Simulation summary

Task: estimate the r2SCAN result for CaZr4(PO4)6 [R-3, no. 148].
Answer: percentage change in lattice constant a for a volume change of 1% 0.33 and per cent change in c-axis length for a unit-cell volume change of 1 per cent 0.34

Q: What does r2SCAN give for H-type La2Si2O7?
A: The percentage change in lattice constant a for a volume change of 1% is 0.28, the percentage b-axis strain at 1% volumetric strain is 0.38 and the per cent change in c-axis length for a unit-cell volume change of 1 per cent is 0.27.

Q: What does r2SCAN+rVV10 give for ordered Hg0.2Cd0.8S [R3m, no. 160]?
A: The percentage change in lattice constant a for a volume change of 1% is 0.33 and the per cent change in c-axis length for a unit-cell volume change of 1 per cent is 0.34.

Q: What does r2SCAN give for Mg2GeO4 [Pnma]?
A: The percentage change in lattice constant a for a volume change of 1% is 0.43, the percentage b-axis strain at 1% volumetric strain is 0.36 and the per cent change in c-axis length for a unit-cell volume change of 1 per cent is 0.21.

Task: estimate the r2SCAN result for ScRh6P4 (scandium rhodium phosphide) [P-6, no. 174].
Answer: percentage change in lattice constant a for a volume change of 1% 0.24 and per cent change in c-axis length for a unit-cell volume change of 1 per cent 0.51

Q: What does r2SCAN+rVV10 give for PtS2 [R-3m]?
A: The percentage change in lattice constant a for a volume change of 1% is 0.03 and the per cent change in c-axis length for a unit-cell volume change of 1 per cent is 0.94.

Q: What does r2SCAN give for Zn2SiO4 phase III?
A: The percentage change in lattice constant a for a volume change of 1% is 0.35, the percentage b-axis strain at 1% volumetric strain is 0.27 and the per cent change in c-axis length for a unit-cell volume change of 1 per cent is 0.38.

Q: What does r2SCAN give for SrBi2Nb2O9 (strontium bismuth niobium oxide) [Cmc2_1, no. 36]?
A: The percentage change in lattice constant a for a volume change of 1% is 0.41, the percentage b-axis strain at 1% volumetric strain is 0.23 and the per cent change in c-axis length for a unit-cell volume change of 1 per cent is 0.36.

Q: What does r2SCAN give for YIr2Si2 (yttrium iridium silicide) [P4/nmm, no. 129]?
A: The percentage change in lattice constant a for a volume change of 1% is 0.34 and the per cent change in c-axis length for a unit-cell volume change of 1 per cent is 0.32.

Task: estimate the r2SCAN result for Zr5Sn3Se [P63/mcm].
Answer: percentage change in lattice constant a for a volume change of 1% 0.30 and per cent change in c-axis length for a unit-cell volume change of 1 per cent 0.41

Q: What does r2SCAN+rVV10 give for NiTe (nickel telluride) [R-3m, no. 166]?
A: The percentage change in lattice constant a for a volume change of 1% is 0.23 and the per cent change in c-axis length for a unit-cell volume change of 1 per cent is 0.53.

Q: What does r2SCAN+U give for SrMoSiO5 [C2/c, no. 15]?
A: The percentage change in lattice constant a for a volume change of 1% is 0.46, the percentage b-axis strain at 1% volumetric strain is 0.21 and the per cent change in c-axis length for a unit-cell volume change of 1 per cent is 0.40.